First-principles data

Formula; Symmetry; System; Functional; Result
Sr3BiO6; R-3; -; OFR2; density of states within about 0.2 eV of the Fermi energy 1.208 states/eV per atom
CrMn2AuN; P4/mmm; -; PBEsol+SOC; "density of states within about 0.2 eV of the Fermi energy 1.010 states/eV per atom; largest on-site spin moment 3.029 μB; largest absolute orbital contribution to an atom's magnetic moment 0.038 μB"
Co2SiGe; P21; on the lattice of Ru2SiGe; r²SCAN; "density of states within about 0.2 eV of the Fermi energy 0.554 states/eV per atom; polycrystalline shear modulus in the Voigt-Reuss-Hill approximation 43.90 GPa; modulus of elasticity (Hill average) 89.40 GPa; ν (Hill average) 0.018; longitudinal sound velocity v_l (polycrystalline) 3.671 km s⁻¹; aggregate shear-wave velocity V_S 2.571 km s⁻¹"
VSi4C4Sn; Cm; -; rMS-RPBEl; "density of states within about 0.2 eV of the Fermi energy 0.177 states/eV per atom; spin polarization near E_F -99.35 %; largest on-site spin moment 0.834 μB"